Computed values

DFT (PBEsol) gives TiV₄W intermetallic in F4̄3m, No. 216 (under biaxial strain of -2% in the (001) plane) a near-Fermi-level density of states (DOS, window half-width ≈ 0.2 eV) of 1.394 states/eV per atom, an E(ε) − E(0) of 9.031 meV/atom and a mean in-plane stress σ_∥ (positive = tensile) of -5.599 GPa.

DFT-LDA gives Mg₂YZn₃ intermetallic in P4/mmm, No. 123 (remark: doubtful) a near-Fermi-level density of states (DOS, window half-width ≈ 0.2 eV) of 0.468 states/eV per atom.

hybrid DFT (HSE06) gives CaMnRhP₂ (calcium manganese rhodium phosphide) in I4̄m2, No. 119 (under uniaxial strain of +1% in the [100] direction) a near-Fermi-level density of states (DOS, window half-width ≈ 0.2 eV) of 0.259 states/eV per atom, an E(ε) − E(0) of 1.271 meV/atom and an applied uniaxial stress (σ > 0 for tension) of 2.649 GPa.

DFT-LDA predicts that HfNbSe₂Te₂ in P3̄m1, No. 164 has a near-Fermi-level density of states (DOS, window half-width ≈ 0.2 eV) of 0.619 states/eV per atom.

DFT-LDA gives Ca₄Pt₂FeNiN₂ in I4/mmm, No. 139 (under biaxial strain of +1.6% in the (001) plane) a near-Fermi-level density of states (DOS, window half-width ≈ 0.2 eV) of 0.478 states/eV per atom, a spin polarization ratio near the Fermi energy of -32.03 % and a largest atomic spin magnetic moment of 1.578 Bohr magnetons.

DFT (PBEsol) gives Ca3Cu2 in P-3m1 a near-Fermi-level density of states (DOS, window half-width ≈ 0.2 eV) of 0.886 states/eV per atom, a Voigt–Reuss–Hill shear modulus of 11.97 GPa, an E_VRH of 31.91 GPa, a stiffness matrix element C11 of 45.53 GPa, a stiffness matrix element C12 of 24.76 GPa and a stiffness matrix element C13 of 25.21 GPa.

DFT (PBEsol) gives Ca₂PtZn intermetallic in Amm2, No. 38 a near-Fermi-level density of states (DOS, window half-width ≈ 0.2 eV) of 0.556 states/eV per atom, an average v_F of 4.558 10⁵ m/s, a Voigt–Reuss–Hill shear modulus of 22.59 GPa, an E_VRH of 58.72 GPa, a direction-averaged Drude plasma frequency of 4.285 eV and a direction-averaged resistivity scaling figure of merit (ρ_0λ) of 15.61 10⁻¹⁶ Ω m².

rev-vdW-DF2 gives Zr2Ta3Ir in R-3m a near-Fermi-level density of states (DOS, window half-width ≈ 0.2 eV) of 0.494 states/eV per atom.

r²SCAN+rVV10 gives NbCu₂Zn₃ intermetallic in P4/mmm, No. 123 a near-Fermi-level density of states (DOS, window half-width ≈ 0.2 eV) of 0.353 states/eV per atom.

DFT (r2SCAN) gives NbRhCu₄ intermetallic in F4̄3m, No. 216 (remark: doubtful: the average over energy may be far from the value at the Fermi level itself, and can even change the other way) a near-Fermi-level density of states (DOS, window half-width ≈ 0.2 eV) of 0.289 states/eV per atom.

DFT (PBEsol) predicts that Ti₃Mg₂ intermetallic in R3̄m, No. 166 has a near-Fermi-level density of states (DOS, window half-width ≈ 0.2 eV) of 1.286 states/eV per atom, a spin polarization ratio near the Fermi energy of -1.42 % and a largest atomic spin magnetic moment of 0.765 Bohr magnetons.

DFT (PBEsol) predicts that TiNb₂Mo₃ intermetallic in Cmm2, No. 35 (+3.6% biaxial (100) strain at constant perpendicular cell length) has a near-Fermi-level density of states (DOS, window half-width ≈ 0.2 eV) of 1.104 states/eV per atom, an E(ε) − E(0) of 55.52 meV/atom and a mean in-plane stress σ_∥ (positive = tensile) of 13.79 GPa.

HISS+SOC gives WOF₃ in Cmcm, No. 63 (+2.4% biaxial (100) strain at constant perpendicular cell length) a near-Fermi-level density of states (DOS, window half-width ≈ 0.2 eV) of 0.161 states/eV per atom.

mBEEF predicts that MoPtSe₄ (molybdenum platinum selenide) in P6̄m2, No. 187 has a near-Fermi-level density of states (DOS, window half-width ≈ 0.2 eV) of 0.508 states/eV per atom.

DFT (PBEsol) gives Tl₄Pt₂S₂TeSe in Cm, No. 8 (fixed Cs₄Pt₂S₂TeSe cell) a near-Fermi-level density of states (DOS, window half-width ≈ 0.2 eV) of 0.119 states/eV per atom.

WC predicts that LaOsSi3 in I4mm has a near-Fermi-level density of states (DOS, window half-width ≈ 0.2 eV) of 0.368 states/eV per atom.